Computed values

| formula | space group | system | method | result |
|---|---|---|---|---|
| Al3As2P | P3m1 | strained +3% in shear between [11-20] and [0001] | PBE+D3 | electron band mass 0.33 m_e |
| Fe2MnNi | C2/m | +2% biaxial strain in (001), no Poisson relaxation | MEAM (force field) | energy difference ΔE with respect to the unstrained lattice 9.782 meV atom⁻¹; avg. in-plane stress (+ = tension) 6.299 GPa |
| S3SnTeW | P2_1/m | - | DFT-LDA | calculated bandgap 0.0 eV |
| HfSi4TiW2 | Pm | (001)-plane biaxial strain: +1% | DFT-LDA | DOS near E_F (about ±0.2 eV) 0.325 states/eV per atom |
| CsF3Tl | Fm-3m | - | HSE06@PBE | calculated bandgap 2.8 eV |
| HfNi6Ge3Si3 | P-6m2 | -1.5% biaxial strain in the (0001) plane | PET-MAD-S 1.6 (machine-learned potential) | average volume per atom 12 Å^3/atom |
| GeSi | Cm | (001)-plane biaxial strain: +1.2% | GFN1-xTB (tight binding) | energy difference ΔE with respect to the unstrained lattice 2.717 meV atom⁻¹; avg. in-plane stress (+ = tension) 1.556 GPa |
| Cd2Hg2S3Se | P3m1 | - | PET-OMat-S (machine-learned potential) | formation energy per atom -0.4 eV per atom |